* non-crystalline Ga$_2$O$_3$, one Ar atom, lowest-energy site in one cell, centered 1.28 Å from the nearest atom of the pristine glass, shortest contact Ar–O 2.69 Å: r²SCAN on r²SCAN+rVV10 geometries (remark: not checked against measurements; a learned potential made the glass; bonds of the glass change) solution energy (from the free gas, negative if bound) 1.16 eV
* zirconium nitride (Fm-3m), Cd on the N site (CdN): PBEsol on r²SCAN geometries (remark: not checked against measurements) solution energy (against bulk Cd and N2) 9.52 eV